Simulation summary

[a mean-field microkinetic model on r2SCAN+rVV10//rev-vdW-DF2 (worse than guessing on published processes)] thermal ALD process for NiSi with Ni(CO)4 as the first precursor and SiH2I2 as the second reactant on Ni- and Si-co-terminated NiSi(111), doses: 10 Pa for 2 s then 100 Pa for 10 s, with 5 s purges (remark: this model missed its lab check; growth from the precursor alone may be false; the model has no sink for the precursor's carbon, so any that stays limits growth; some by-products' volatility is assumed; unlimited, CVD-like growth from an endless supply of gas, off the film's composition, with solid C favoured; the amount may depend on the film's assumed reach): net GPC (Ni, 400 °C) = 67 atoms/nm², net GPC (Si, 400 °C) = 140 atoms/nm²
[harmonic transition-state theory on r2SCAN+rVV10//rev-vdW-DF2] *BHCl2 → *BCl2 + *H over W(110) (remark: the same calculation in rev-vdW-DF2 missed its lab check on barriers): log10(k1/s⁻¹), forward step, T = 200 °C = 9.6, log10(k1/s⁻¹), forward step, T = 300 °C = 10.3, log10(k1/s⁻¹), forward step, T = 400 °C = 10.9, log10(k_rev/s⁻¹) at 300 °C, per site at unit coverages = 9.4, common logarithm of the reaction probability per molecule striking the surface from the gas at 300 °C = 0.0
[rev-vdW-DF2//r2SCAN+rVV10] Si(111):Cl with one Cl per top Si, etch step (*Si)2SiCl2 + Cl2(g) → (*Si)SiCl3 + *SiCl (Cl2 breaking the Si-Si back bond; once the site has reacted with 1 Cl2), surface area of 1.15 nm² per cell (remark: not checked against measurements; a ligand bridges two atoms, which the equation doesn't show; an adsorbed atom starts beneath the surface; includes the strain of a crowded layer; other bonds change too): energy change from the separated reactants to the product = -0.73 eV
[PBEsol ΔSCF on r2SCAN+rVV10 geometries] bare alpha-Al2O3 (0001), surface Al atom (bonded to 3 O, and to N of the adsorbate; 0.3 Å above the adsorbate-free surface's top heavy atom) beside intact adsorbed N2H4, areal coverage of 0.73 per square nanometer: Al 2p3/2 CLS relative to the substrate component = -0.27 eV
[PBEsol ΔSCF on r2SCAN+rVV10 geometries] hydrogen-passivated Si0.5Ge0.5(100)-2×1 surface (one H on each dimer atom), Br atom (bonded to Hf; one of 4 alike) of intact adsorbed HfBr4, areal coverage of 0.82 per square nanometer (remark: not checked against measurements; one random arrangement of the alloy): Br 3d5/2 XPS chemical shift referenced to the Br atom bonded to Hf in the free HfBr4 molecule = -1.81 eV
[LAK on r2SCAN geometries] amorphous InGaZnO4, O atom (neighbours Ga at 1.91 Å (which has 4 O), In at 2.08 Å (5 O), Zn at 2.19 Å (4 O), In at 2.38 Å (3 O); 2.98 Å from the defect) at an O vacancy holding one H (charge -1; as H on metal; the missing O was bonded to 3 In and 1 Zn; nearest metals In at 2.1 Å, Zn at 2.3 Å, In at 2.5 Å, In at 2.8 Å and Ga at 3.0 Å) (remark: such values missed their lab check; a learned potential made the glass; it may ionize in a larger cell; metals trap two of the electrons, and in HSE06 such forms are almost never as stable as charge +1; includes a lasting rearrangement of the glass): C_Q(¹⁷O) = 3.23 MHz, asymmetry parameter η of the electric field gradient tensor = 0.60
[ωB97M-V/C-PCM//B3LYP-D4] the aqueous cleavage of the Si-N bond of Si(NH2)2-NH in the ring Si(NH2)2NH(SiH2NH)2 (a cluster model of silicon nitride) by water (helped by H3PO4), 3 further explicit waters, etchant at 1 mol/L, associative path (remark: this method missed its lab check; in ωB97M-V/SMD it lies below a neighboring minimum, so is no barrier from that side): Gibbs free energy of TS2 (2 H transfers) relative to the separated reactants at 25 °C = 11.9 kJ/mol
[optB88-vdW//rev-vdW-DF2] IrCl(CO)3 adsorbed on Si-terminated IrSi(011) (axes b < a < c) (remark: the same calculation in rev-vdW-DF2 missed its lab check; some starts fell apart, so it may be short-lived): Ead (negative = bound) = -2.88 eV, ΔEf (vs. Ir(s), CH4(g), H2O(g), HCl(g), H2(g)) = 3.04 eV
[ωB97M-V with measured sublimation enthalpies and rev-vdW-DF2's formation energy of the solid] reaction TaCp(CO)4(g) + 3/2 [Al(N(CH3)2)3]2(g) → Al3Ta(s) + CpH(g) + 9 CH3NCH2(g) + 4 CO(g) + 4 H2(g) (remark: this method missed its lab check): change in enthalpy on reaction, ΔH, at 298 K = 16.74 eV
[ωB97M-V/SMD//B3LYP-D4 with no outer waters] PbCl2(OH)⁻ (aq), TPY-3 geometry, singlet spin state: min. Pb-Cl Wiberg bond order (WBO) = 0.53, maximum Pb–Cl bond order (Wiberg) = 0.55, Pb–OH Wiberg bond index = 0.56
[DD-PBE0 on HSE06 geometries] alpha-quartz SiO2 in P3221, F on O's site next to P on Si's site, charge +1, spin 1/2, about C1 symmetry, nucleus: P with 3 O at 1.53 to 1.55 Å, part of the defect and with the most spin (remark: this charge is never the stable one): spin-up minus spin-down electron count in the atom's Voronoi cell = 0.587 electrons
[rev-vdW-DF2 with HSE06 band edges] Si2CN4 (silicon carbodiimide nitride) in No. 41, hydrogen interstitial, using elemental reference phases for the atomic chemical potentials (remark: a lower state may be missing; not checked against measurements): defect formation energy with EF halfway between the VBM and CBM = 0.79 eV, q minimizing the formation energy E_f(q) at EF = Eg/2 above the VBM = -1 e
[r2SCAN on HSE06 geometries] ZnO (zinc oxide), substitutional carbon impurity at the oxygen site, charge 0, spin 1, about C1 symmetry, nucleus: O with 4 Zn at 1.97 to 1.98 Å, 3.19 Å from the atom with the most spin (remark: in a test radical the isotropic part was over 25% off the all-electron value): isotropic hyperfine parameter a for ¹⁷O = -9.64 MHz, ¹⁷O dipolar hyperfine coupling T (A∥ = a_iso + 2T) = -4.09 MHz
[optB88-vdW//rev-vdW-DF2] Ti(HBr)NBr* → TiNBr* + HBr* on N/Ti-terminated TiN(100) (remark: the same calculation in rev-vdW-DF2 missed its lab check; freeing the products takes more than this barrier; the barrier may be far too high, as the path may not begin at the reactant's lowest pose; only an estimate, as no saddle converged; a reactant or product has no intact minimum): activation energy (Ea) relative to the adsorbed reactant state = 0.23 eV
[rev-vdW-DF2] bare monoclinic HfO2(001), ordered monolayer of the carboxylic acid C11H5F17O2 (R-COOH → RCOO* + H*, R = 1H,1H,2H,2H-perfluorodecyl, H* on a surface anion), 3.79 molecules per nm², 1 per cell (remark: includes a rearrangement of the surface): number of gauche dihedrals in the tail chains = 0 per cell, mean number of adsorbate–substrate bonds = 3 per molecule, average O–Hf bond length (molecule–surface) = 2.34 angstrom
[DD-RSH-CAM] tetragonal perovskite lead titanate, substitutional carbon impurity at the titanium site: (0/2+) CTL above the VBM = 0.37 eV, (0/2+) CTL below the CBM = 3.51 eV, (2-/0) CTL above the VBM = 3.48 eV, (2-/0) CTL below the CBM = 0.40 eV
[transition-state theory on rev-vdW-DF2//r2SCAN+rVV10] a-Si3N4 surface bearing 4.3 NH2 groups and 4.3 NH groups per nm², WF6 adsorbed on a full inhibitor layer of acetic acid (bound by AcOH + NH2* → C2H3O2* + NH3; 4.3 per nm²), 1.16 nm² supercell, gas pressure 10 Pa (remark: not checked against measurements; one patch of a glass that a learned potential made; the slab has a lower form; with estimated vibrations): log10 θeq of the intact molecule at 400 °C, neglecting reactions = -9.7
[ωB97M-V//ωB97X-D3(BJ)] the gas-phase dissociation ZnCl2(CO) → ZnCl(CO) + Cl (remark: not checked against measurements; a ligand is only loosely held, with no true bond): bond dissociation energy at 0 K = 4.49 eV
[r2SCAN] Au (gold) in No. 225, As_Au at the unstable stacking fault along the 1/6[11-2] slip path on (111) (remark: not checked against measurements): ΔE_seg (site adjacent to the fault plane, nearest position, negative = segregation favored) = -0.067 eV, change in fault energy per 1% of sites, estimated for a dilute random solid solution = -2.7 mJ/m²
[RPBE//r2SCAN+rVV10] bare (110) face of molybdenum, reaction Ti(NMe2)4 → C8H23N4Ti* + H* (by C-H scission; Ti(NMe2)4 = tetrakis(dimethylamido)titanium), A = 1.12 nm² per cell (remark: not checked against measurements): adsorbed-product state energy with respect to the isolated reactants (with annealing of the surface) = -0.70 eV
[PBEsol (partly with r2SCAN force constants) + T-matrix and Boltzmann transport] 3C-SiC in F-43m, V on C's site, charge +3, V relaxed off the site, like an interstitial beside a vacancy, no free-carrier scattering (remark: the same calculation in r2SCAN missed its lab check on dopants that give free carriers; the defect's scattering is probably a little low; may not be converged in the phonon mesh; rough, as it's largely extrapolated to long waves): phonon thermal conductivity at 300 K and a defect density of 1 × 10²¹ cm⁻³ = 55.3 W m-1 K-1
[r2SCAN+rVV10] vinyltrimethylsilane adsorbed on bare Cu(111), coverage 1.14 × 10¹⁴ cm⁻², molecular state (remark: this method missed its lab check): energy of adsorption, negative when adsorption is favorable = -0.88 eV
[r2SCAN ΔSCF on r2SCAN+rVV10 geometries] adsorbate-free Ru (0001) facet, Ru atom (in C10H9Ru; bonded to 10 C) of the adsorbed product of the step RuCp2 → C10H9Ru* + H* (RuCp2 dissociates at a C-H bond of a ring), areal coverage of 0.99 per square nanometer (remark: not checked against measurements; the product may have lower forms; less sure for a transition metal in a compound): core-level Ru 3d5/2 binding-energy shift (relative to Ru bonded to 10 C in gaseous RuCp2, after adding the adsorbate-free surface's work function) = -0.49 eV, initial-state part of the Ru 3d5/2 shift (relative to Ru bonded to 10 C in gaseous RuCp2, after adding the adsorbate-free surface's work function) = 1.64 eV, final-state (screening) part of the Ru 3d5/2 shift (relative to Ru bonded to 10 C in gaseous RuCp2, after adding the adsorbate-free surface's work function) = -2.13 eV
[r2SCAN] HfZrO4 in P21, interstitial H, an ordered alloy: Bader charge on H for defect charge state q = +1 = 0.57 e, Bader charge on H for defect charge state q = -1 = -0.54 e